r2SCAN+rVV10 shifted to the HSE06 gap gives Cs3La2DySe6 (C2/m) a RI (λ = 589 nm, ⊥ ab plane) of 2.32, a b-axis refractive index at 589 nm of 2.43 and an a-axis refractive index at 589 nm of 2.43. In the lab, CdSiO3 (orthorhombic) shows a refractive index of 1.739 (at 589 nm, single value listed). r2SCAN shifted to the HSE06 gap predicts that parawollastonite-type cadmium metasilicate has a refractive index at 589 nm in a direction 38° from the a axis of 1.73, an index of refraction at 589 nm for light polarized 42° from the c-axis of 1.74 and a b-axis refractive index at 589 nm of 1.76. r2SCAN+U shifted to the HSE06 gap predicts that VNbO₄ (P2₁/c, monoclinic) has a b-axis refractive index at 589 nm of 2.63, a refractive index at 589 nm in a direction 42° from the a axis of 2.64 and an index of refraction at 589 nm for light polarized 17° from the c-axis of 2.80. r2SCAN shifted to the HSE06 gap predicts that InBi₂O₄F (C2/m, monoclinic) has an index of refraction at 589 nm approximately perpendicular to the bc-plane of 2.31, an index of refraction at 589 nm for light polarized 3° from the c-axis of 2.37 and a b-axis refractive index at 589 nm of 2.38. Experimentally, HfS2 (P-3m1) has a refractive index of 2.49. r2SCAN+rVV10 shifted to the HSE06 gap predicts that HfS2 (R-3m) has a real part of the refractive index at 589 nm with the electric field perpendicular to c of 3.16 and a refractive index at 589 nm for light polarized along c of 2.63. r2SCAN+U+rVV10 shifted to the HSE06 gap predicts that RbMnAuCl6 (C2) has a refractive index at 589 nm in a direction 39° from the a axis of 1.72, an index of refraction at 589 nm for light polarized 47° from the c-axis of 2.09 and a b-axis refractive index at 589 nm of 2.48. r2SCAN+U shifted to the HSE06 gap predicts that Mn₂NbV₃P₆O₂₄ (P1, triclinic) has an index of refraction at 589 nm for light polarized 42° from the c-axis of 1.80, an index of refraction at 589 nm for light polarized 49° from the c-axis of 1.82 and a real part of the refractive index at 589 nm with the electric field 32° off the b axis of 1.90. r2SCAN shifted to the HSE06 gap+SOC gives Pb2InBr5 (P21/c) a refractive index at 589 nm for light polarized along c of 2.66, a b-axis refractive index at 589 nm of 2.67 and an a-axis refractive index at 589 nm of 2.75. r2SCAN shifted to the HSE06 gap gives KFeS2 (C2/c) a b-axis refractive index at 589 nm of 2.31, an index of refraction at 589 nm approximately perpendicular to the bc-plane of 2.39 and an index of refraction at 589 nm for light polarized 5° from the c-axis of 2.71. r2SCAN shifted to the HSE06 gap gives Sr3(BO3)As (P63/mmc) a real part of the refractive index at 589 nm with the electric field perpendicular to c of 2.38 and a refractive index at 589 nm for light polarized along c of 2.26. As measured, LiSrAlF6 (P-31c) has a refractive index of 1.405 (single crystal, in the basal plane, Cr3+-doped laser crystal) and a refractive index of 1.4 (single crystal, along c, 298 K, Cr-doped). r2SCAN shifted to the HSE06 gap predicts that lithium strontium hexafluoroaluminate (LiSAF) has a real part of the refractive index at 589 nm with the electric field perpendicular to c of 1.39 and a refractive index at 589 nm for light polarized along c of 1.40. r2SCAN+rVV10 shifted to the HSE06 gap gives Rb2NpCl8 (P-1) an index of refraction at 589 nm for light polarized 43° from the c-axis of 1.67, a real part of the refractive index at 589 nm with the electric field 32° off the b axis of 1.68 and a refractive index at 589 nm in a direction 41° from the a axis of 1.89.